Simulation summary

We ran HSE06 on HfZr3O8 [Pmm2] and found that its computed widest gap near the Fermi level is 5.781 eV and its computed gap between filled and empty levels is 5.781 eV.
When the (100) Ti2V2CN surface [C2/m] (6.8 Å thin film) is calculated with r2SCAN (remark: doubtful: it includes the strain energy of another functional's geometry), the surface energy is 2.52 J/m2.